Simulation summary

Compound; Space group; Case; Functional; Remark; Result
O vacancy near the interface of SiO2 on Si3N4 (model 2); -; 4.2 Å deep in the a-SiO₂ layer measured from interface 1, bonded to 2 Si; HSE06; "one site in one model; one charge is only metastable; this method missed its lab check"; "thermodynamic charge-state transition energy (+1/0) measured from the valence band top of amorphous SiO₂ 0.44 eV; EC − Et (+1/0, a-SiO₂) 7.03 eV"
tetragonal HfSiO₄; I4₁/amd; antisite Si on the Hf sublattice paired with a substitutional Y impurity at the Hf site, charge 0, spin 1/2, about Cs symmetry, nucleus: Y with 8 O at 2.20 to 2.50 Å, part of the defect, 2.5 Å from the atom with the most spin; HSE06; "a lower, rearranged state exists; the isotropic part lacks core polarization"; "isotropic hyperfine constant a of yttrium-89 2.81 MHz; ⁸⁹Y dipolar hyperfine coupling constant T (A∥ = A_iso + 2T) -0.07 MHz"
dissociation of adsorbed N₂H₄ into 2 NH₂* on Ir(111) precovered with 1.9 EtCp nm⁻²; -; surface cell area 1.61 nm²; rev-vdW-DF2; "this method missed its lab check on clean surfaces' barriers; any barrier to entering the layer is left out"; ETS − E(gas-phase reactant) -0.93 eV
4H-SiC(0001) surface with 1 ML OH (one per outermost Si atom); -; ordered monolayer of the aminosilane C15H35NOSi (O-H* + R-SiMe2(NMe2) → O-SiMe2R* + HNMe2, R = 11-hydroxyundecyl), Γ = 3.05 molecules nm⁻², 1/cell; BEEF-vdW on rev-vdW-DF2 geometries; "not checked against measurements; on the hexagonally stacked one of this polytype's two terraces"; energy change per molecule on reaction of the gas with the uncoated surface (negative if energy is released) -0.63 eV
Si(100)-(2×1), with one OH and one H on each dimer, and every OH on the same side of the row; -; "reaction O-H* + O-Ta(NMe2)4* → (O)2Ta(NMe2)3* + HNMe2 (later ligand exchange; following O-H* + Ta(NMe2)5 → O-Ta(NMe2)4* + HNMe2; the grafted Ta is bonded to one O of the surface), 1.18 nm² cell"; HSE06-D3(BJ)//r2SCAN+rVV10; its k-points omit Γ, so the gap may be too wide; "calculated thin-slab band gap including surface states before the reaction 1.99 eV; vacuum-aligned highest occupied eigenvalue of the initial slab -4.45 eV; pre-reaction slab LUMO (vs. vacuum) -2.47 eV"
aqueous cleavage of the Si-N bond of Si(OPO(OH)2)(OH)2-NHSiH3 (a cluster model of nitride in phosphoric acid) by water (helped by NH3); -; associative pathway, 3 additional explicit waters, etchant concentration 1 mol/L; B3LYP-D4/C-PCM; "this method missed its lab check; ωB97M-V's Si-N barriers are far below those from measured etch rates"; free-energy increase ΔG at 25 °C between the two states identified by ωB97M-V as setting the barrier 63.6 kJ/mol
MoO₂Cl₂* → MoO₂Cl* + Cl* on H-precovered, Si-terminated tetragonal MoSi₂(112) (7.3 H/nm²); -; surface cell area 1.24 nm²; optB88-vdW//rev-vdW-DF2; "the same calculation in rev-vdW-DF2 missed its lab check on clean surfaces' barriers; the surface itself rearranges; the layer rearranges into a higher form than its reference, and a lower one may exist; an adsorbed state may be short-lived; it may split as it lands"; ETS − EIS, with the adsorbed reactant as initial state 0.20 eV
tetragonal SiO₂; P4₁2₁2; low cristobalite, (010)[100] shear, all other stress components relaxed; r2SCAN; -; "lowest Γ-point optical mode frequency at a shear strain of 35% (imaginary frequencies given as negative) 3.27 THz; lowest Γ-point optical mode frequency at a shear strain of 49% (imaginary frequencies given as negative) 2.84 THz; lowest Γ-point optical mode frequency at a shear strain of 52.5% (imaginary frequencies given as negative) 2.38 THz"